Co4ZnAl3 (space group Im-3m, cubic), (110) face, spin-paired calculation by r²SCAN → surface energy σ 2.47 J/m2
Cs5Ge3 (space group C2, monoclinic), (001) face by r²SCAN → surface energy σ 0.09 J/m2
CsAgZrS3 (space group P21/m, monoclinic) by r²SCAN → density 4.49 g cm⁻³, decomposition energy (negative if stable) -23 meV per atom, atomisation energy per atom 4.42 eV atom⁻¹
Sc2NCl2 (space group R-3m, rhombohedral) by r2SCAN+rVV10 → mean atomic volume 17.0 Å³/atom
FeHf2N4 (space group Cmcm, orthorhombic) by r²SCAN → net spin moment 0.00 Bohr magnetons per atom
ScPd2Cd (space group Fm-3m, cubic) by r²SCAN → G 25.4 GPa, Young's modulus of elasticity 71.4 GPa
Mg4FeO5 (space group Cm) by r2SCAN+U → ΔEf -2.72 eV atom⁻¹
LaNi2Rh3 (space group P6/mmm, hexagonal) by r²SCAN → mean formation energy of a set of vacancies 1.95 eV
NaGeP (space group P63mc, hexagonal), (10-13) face by r2SCAN+rVV10 (remark: may be polar) → surface energy σ 0.84 J/m2
FeB-type MnB (space group Pnma, orthorhombic) by r²SCAN → ΔEf -0.47 eV atom⁻¹ [experiment: formation enthalpy = -0.39 eV/atom (orthorhombic, 298.15 K)]
Er3Zn4Si4 (space group P-3m1, trigonal) by r²SCAN → density 7.00 g cm⁻³, decomposition energy (negative if stable) 42 meV per atom, DOS at EF 0.37 per eV per atom
CuGa3Se5 (space group C222, orthorhombic) by r2SCAN+rVV10 → ΔEf -0.55 eV atom⁻¹
Ca5B3N6 (space group Im-3m, cubic) by r2SCAN+rVV10 → G 46 GPa, Young's modulus of elasticity 118 GPa
Mg7OsMo16O56 (space group P1) by HSE06 → ΔEf -2.08 eV atom⁻¹
CsAlAs2S5 (space group P1, triclinic) by HSE06 → theoretical bandgap energy 2.81 eV
CaMgSbBr (space group P63mc) by r2SCAN+rVV10 → incompressibility 37 GPa
Al8CrW11O48 (space group P2, monoclinic) by r²SCAN → net spin moment 0.00 Bohr magnetons per atom
TlNi2GeO3(AsO4) (space group R-3, rhombohedral) by r2SCAN+U+rVV10 → G 23 GPa, Young's modulus of elasticity 62 GPa
SiB31P32H (space group R3m), no spin by r2SCAN+rVV10 → mean atomic volume 11.7 Å³/atom
TiV47Ga15BC16 (space group P1, triclinic), (010) face by r²SCAN → surface energy σ 2.53 J/m2
CuGaOS (space group P21/c), (100) surface by the study of adsorption in HSE06+D4 (starting from r2SCAN's structures) → adsorption energy E_ads of CO calculated using HSE06 with the D4 dispersion correction -0.54 eV
Zr13N15 (space group P-1, triclinic) by r²SCAN → G 151 GPa, Young's modulus of elasticity 371 GPa
Mn2Ir2Au2Al (space group I4/mmm, tetragonal) by r²SCAN → ΔEf -0.54 eV atom⁻¹
Y2Rh2Si (space group C2/c) by r²SCAN → theoretical bandgap energy 0.00 eV